Simulation summary

S solute at the Σ5(001) twist GB in bcc Mo, interstitial, 2.01 solute atoms per nm²
functional: r²SCAN
minimum S-Mo distance: 2.33 Å
QTAIM (Bader) atomic charge of the S solute: -1.25 e
change in grain boundary normal expansion with respect to the clean boundary: 0.22 Å

Cl_O in amorphous In-Ga-Zn-O (In:Ga:Zn = 1:1:4), Fermi level at the conduction band minimum, against ½Cl2 and ½O2
functional: HISS
remark: a learned potential made the glass; not checked against measurements
standard deviation of the formation energy over sites, charge state +1: 0.72 eV

extra Al atom in phosphosilicate glass with one P to eight Si, Fermi level at mid-gap
functional: PBEsol on r2SCAN geometries
remark: not checked against measurements; the glass is a bond-switching model
stable charge state q: 1 e

protonolysis reaction MoO2Cl2(g) + HCOOH(g) → MoO2(HCOO)Cl(g) + HCl(g)
functional: ωB97X-D3(BJ)
entropy of activation at 298 K and 1 bar (singlet pathway, from separated reactants): -170.8 J/(mol K)
vibrational zero-point component of Δ‡H on the singlet PES referenced to the separated reactants: -6.6 kJ/mol

copper dialuminide (CuAl2) [I4/mcm], Co substitutional on Al (CoAl)
functional: RPBE on r2SCAN geometries
magnetic moment on the Co atom: 0.96 μB

Pt(cod) adsorbed on Si-terminated PtSi(011) (axes b < a < c), cod: 1,5-cyclooctadiene
functional: rev-vdW-DF2
remark: this method missed its lab check
energy of formation from Pt(s), CH4(g) and H2(g): 6.21 eV

6-cation-layer free-standing (0001) slab of hexagonal wurtzite AlN (P63mc), 2×2 cell, with 2 × (F⁻ added on the positive face and H⁺ added on the negative face) per 33 Å² cell
functional: one-shot HSE06 on r2SCAN+rVV10 orbitals and geometries
remark: not checked against measurements; sensitive to the arrangement of H; the k-mesh can miss a band edge
ionisation potential at the positive polar surface: 6.14 eV
ionization potential (IP) of the negative polar face: 5.64 eV
electron affinity of the positive polar surface: 4.29 eV
electron affinity of the negative polar surface: 3.78 eV
computed Eg (counting any surface states): 1.86 eV

amorphous ternary oxide containing indium and zinc in a mole ratio of 5 to 1, In atom (bonded to 6 O; 2.56 Å from the defect) at an O vacancy holding two H (charge +2; as one H on metal and a hydroxyl; the missing O was bonded to 3 In; nearest metals In at 2.1 Å, In at 2.1 Å, In at 2.3 Å, In at 3.4 Å and In at 3.6 Å)
functional: HSE06 on r2SCAN geometries
remark: such values missed their lab check, which had only other elements; a learned potential made the glass; includes a lasting rearrangement of the glass
quadrupole coupling constant C_Q of ¹¹⁵In: -117 MHz

interstitial O in amorphous InGaZnO4 (cooling rate of 270 × 10¹² K/s), at a site where it rests at charge 0 as a peroxide ion, with O bonded to Zn at 1.94 Å, Zn at 1.98 Å, and O bonded to Zn at 1.93 Å, In at 2.15 Å, Fermi level at the conduction band minimum, against ½O2
functional: HSE
remark: a learned potential made the glass; not checked against measurements, and a related check on crystals missed; a single hole may be bound too weakly; one site in one model
energy required to form the defect in charge state -1: 0.43 eV

amorphous Si3N4 with 4.3×10¹⁴ cm⁻² NH2 and 4.3×10¹⁴ cm⁻² NH, reaction Ru(dmbd)(CO)3 → Ru(dmbd)(CO)2* + CO (Ru(dmbd)(CO)3 = tricarbonyl(2,3-dimethylbutadiene)ruthenium) at a full inhibitor layer of butanal (bound by butanal → C4H8O*; 0.9 per nm²), 1.16 nm² cell
functional: HSE06-D3(BJ)//r2SCAN+rVV10
remark: not checked against measurements; a spectator ligand has slipped on or left its metal; its edge-sharing tetrahedra may be unusually reactive; one patch of a glass that a learned potential made; the slab has a lower form
net reaction energy with reactants and products at infinite separation: 1.14 eV

Al [Fm-3m], Os on Al's site at the intrinsic stacking fault on (111)
functional: RPBE on rescaled r2SCAN geometries (VASP)
remark: not checked against measurements; the reference site may not be converged
E_seg at the site nearest the fault plane, negative for binding: 0.109 eV
segregation energy at the lowest-energy site near the fault (negative = bound): -0.097 eV

YAl3N4 [Cm], P substitutional on Y (PY), an ordered alloy
functional: DD-RSH-CAM
nearest-neighbour P–N distance, charge state +2: 1.65 Å
P off-site displacement, q = +2: 0.04 Å
nearest-neighbour P–N distance, charge state 0: 1.67 Å
P off-site displacement, q = 0: 1.02 Å

gaseous InMe(hfac), name: (hexafluoroacetylacetonato)(methyl)indium
functional: ωB97X-D3(BJ)
zero-point vibrational energy: 2.789 eV

4-formula-unit SrTiO3 perovskite supercell with 1 Hf substituted for Ti, (111) film at -2% biaxial strain, space group P1, pseudocubic axes a ≤ b ≤ c, single domain at 0 K and fixed strain
functional: GGA-PBEsol
remark: the same calculation in r2SCAN+rVV10 missed its lab check; for one orientation of the dopants; seems to include a switch that may be irreversible; the cell is polar, so this may be a frozen ferroelectric's response; r2SCAN+rVV10 missed a lab check of how strain shifts anatase's soft mode; omits the quantum motion that keeps real SrTiO3 non-polar
induced OOP polarization at 1 MV/cm (dielectrically softer sense): 17.19 μC cm⁻²
ESD (1 MV/cm, field normal to film, softer sense): 5.82 J/cm³

bare MgO(100), surface Mg atom (bonded to 5 O, and to N of the adsorbate; 0.1 Å above the adsorbate-free surface's top heavy atom; one of 2 alike) beside intact adsorbed N2H4, coverage 0.71 per nm²
functional: HSE06 ΔSCF on r2SCAN+rVV10 geometries
XPS chemical shift of Mg 2p3/2 from the substrate component: 0.67 eV

gaseous GaHI2, name: hydridodiiodogallium
functional: B2GP-PLYP-D3(BJ)//ωB97X-D3(BJ)
IP_vert: 9.50 eV

N vacancy near the interface of Si3N4 on the polar faces of Al0.25Ga0.75N, 2.3 Å into the amorphous Si3N4 from interface 2, the N face, (000-1), of Al0.25Ga0.75N against Si3N4, at a site bonded to 3 Si
functional: HSE
remark: one site in one model
total spin moment in charge state +3: 0.00 μB
R_min(Si-Si) across the vacancy (charge +3): 2.42 Å

isolated Cl⁰–Os⁰ atom pair, lowest electronic state found, relative to the separate atoms
functional: scalar-relativistic ωB97M-V
remark: not checked against measurements
V(r = 0.7 Å): 575.6 eV
V(r = 0.8 Å): 348.2 eV
V(r = 0.9 Å): 212.5 eV

gas-phase reaction Zn(OEt)2 + H2S → Zn(OEt)(SH) + EtOH
functional: CCSD(T)//PBE0-D3(BJ)
remark: not checked against measurements
heat of reaction at 298 K (ΔH, negative if exothermic): -52.1 kJ/mol

isolated Ga⁰–Zr⁰ atom pair, lowest electronic state found, spin-unrestricted
functional: scalar-relativistic r2SCAN
expectation value of S² at a separation of 2.2 Å: 8.75
expectation value of S² at a separation of 2.4 Å: 8.76

methylated a-SiO2 slab modeling SiOCH, bearing 2.8 Si-CH3 groups and 1.4 OH groups per nm², reaction O-H* + RuCp2 → O-Ru(C5H5)* + CpH (RuCp2 = bis(cyclopentadienyl)ruthenium) at a full inhibitor layer of (dimethylamino)trimethylsilane (bound by SiMe3(NMe2) + H* → SiC3H9* + C2H7N; 0.7 per nm²), 1.45 nm² cell
functional: ωB97M-V//r2SCAN+rVV10
remark: not checked against measurements; one patch of a glass that a learned potential made; the slab may have a lower form
TS energy relative to separated reactants: 2.20 eV
activation barrier relative to the adsorbed state: 2.89 eV
ΔE‡ shift of the TS level by the inhibitor (inhibited − uninhibited, best site on each): 0.56 eV
reaction energy with the products still adsorbed, referenced to the separated reactants: 1.27 eV
net reaction energy with reactants and products at infinite separation: 2.57 eV

amorphous Ta2O5 film surface with an areal OH density of 4.7/nm², reaction O-[C3H9Si]* + Ru(EtCp)2 → O-Ru(EtCp)* + [C3H9Si]EtCp (Ru(EtCp)2 = bis(ethylcyclopentadienyl)ruthenium) at a full inhibitor layer of (dimethylamino)trimethylsilane (bound by SiMe3(NMe2) + H* → SiC3H9* + C2H7N; 3.9 per nm²), less one molecule per cell,, 1.27 nm² cell
functional: ωB97M-V//r2SCAN+rVV10
remark: not checked against measurements; a higher saddle may lie on the way; from a constrained structure, not a true saddle; one patch of a glass that a learned potential made; the slab has a lower form
TS energy relative to separated reactants: 2.29 eV

amorphous HfO2 film surface with an areal OH density of 6.7/nm², (cyclopentadienyl)tris(dimethylamido)hafnium adsorbed on a full inhibitor layer of butanethiol (bound by BuSH + OH* → C4H9S* + H2O; 3.3 per nm²), 1.19 nm² cell
functional: rev-vdW-DF2//r2SCAN+rVV10
remark: not checked against measurements; one patch of a glass that a learned potential made
energy of molecular adsorption, with negative values meaning bound: -0.72 eV

V_O near the a-HfO2/a-InGaZnO4 interface, 0.0 Å into the amorphous HfO2 from interface 1
functional: r²SCAN
remark: one site in one model; a metastable level in HSE06; includes a wider rearrangement of the stack; the same calculation in HSE06 missed its lab check
+1/0 trap level above the valence band edge of amorphous InGaZnO4: 0.97 eV

the gas-phase dissociative ionization e⁻ + Hdmpd → dmpd + H⁺ + 2 e⁻, parent molecule: 2,4-dimethyl-1,3-pentadiene, dmpd: 2,4-dimethylpentadienyl radical
functional: PBE0-D3(BJ)//ωB97X-D3(BJ)
reaction threshold energy from thermochemistry at 0 K: 17.00 eV

Si2Cl6 adsorbed on Si-terminated CoSi2(111) precovered with 2.0 Co(Cp) per nm², 1.49 nm² cell
functional: RPBE//rev-vdW-DF2
remark: the same calculation in rev-vdW-DF2 missed its lab check on clean surfaces
adsorption energy (negative values indicate binding): 0.44 eV

Ir(111)-(2×2)-O (θ = 1/4, fcc sites), surface O atom (bonded to Ir, and to C of the adsorbate; 0.8 Å above the adsorbate-free surface's top heavy atom) beside reacted acetic acid (split into C2H3O (on Ir and O) and OH (on Ir)), coverage 0.98 per nm²
functional: r2SCAN on r2SCAN+rVV10 geometries
remark: other products may be lower
atoms-in-molecules (AIM) charge on O in the ground state: -1.11 e
final-state partial charge on O from Bader analysis, including the charge of the core hole: -0.71 e

Ga2O3 in the amorphous phase, O atom (bonded to 3 Ga; 3.21 Å from the defect) at an O vacancy (charge 0; the missing O was bonded to 3 Ga; nearest metals Ga at 1.5 Å, Ga at 1.6 Å, Ga at 2.5 Å, Ga at 3.3 Å and Ga at 3.3 Å)
functional: LAK on r2SCAN geometries
remark: such values missed their lab check; a learned potential made the glass
¹⁷O C_Q: 3.69 MHz

(Mg, Zr)-codoped w-GaN with Mg on 25% and Zr on 25% of cation sites, stress-free, one quasi-random Ga24Mg12Zr12N48 cell, single domain
functional: DFT-LDA
remark: not checked against measurements
piezoelectric stress constant e33: 3.02 C/m²
piezoelectric stress constant e31: -0.59 C/m²
piezoelectric stress constant e15: -0.30 C/m²
e31,f: -2.84 C/m²

gas-phase dissociation HfCp2Br⁻ → HfCpBr⁻ + Cp
functional: ωB97M-V//ωB97X-D3(BJ)
remark: not checked against measurements
dissociation energy (T = 0 K): 4.36 eV

Si–N bond-breaking reaction between H2PO4⁻ and a cluster mimicking silicon nitride (Si(NH2)3-N(SiH3)2) under aqueous conditions, 3 further explicit waters, etchant at 1 mol/L, associative path
functional: r2SCAN-D4/SMD//B3LYP-D4
remark: this method missed its lab check
Gibbs energy change ΔG for forming the prereaction complex from the separated reactants at 25 °C: 3.0 kJ/mol
Gibbs free energy change at 25 °C from the separated reactants to transition state 1 (Si-O bond-forming step): 37.0 kJ/mol
ΔG of the first intermediate (adduct) vs. separated reactants at 25 °C: -20.2 kJ/mol
ΔG of TS2 vs. separated reactants (H transfer, 25 °C): 5.9 kJ/mol
Gibbs free energy change from the separated reactants to the second intermediate, an adduct, at 25 °C: 6.8 kJ/mol
free energy of the third transition state (Si-N bond breaking) with respect to the isolated reactants at 25 °C: 8.7 kJ/mol

a regular O atom near the interface of amorphous Al2O3 on bixbyite In2O3(001), 3.1 Å into the amorphous Al2O3 from interface 2, total charge +1, reaction: O-H → H on another O, sought towards the channel's middle
functional: r²SCAN
remark: one path at one site in one model; may include a change elsewhere in the stack; an end point may not be fully relaxed; the products have a lower arrangement; only H's modes are counted; not checked against measurements
ZPE correction to Ea,fwd with ordinary hydrogen (protium): -0.140 eV
ΔE_ZPE‡ (forward, D): -0.099 eV
ΔE_ZPE,rev (H): -0.136 eV
ΔZPE of the reverse barrier with deuterium: -0.096 eV
reaction ZPE change, products minus reactants, with ¹H: -0.004 eV
ZPE(final state) − ZPE(initial state), D isotope: -0.003 eV